Formula  Space group  Functional  Cell volume per atom [A^3/atom]
HAlS₂  R3m  r2SCAN meta-GGA  16.9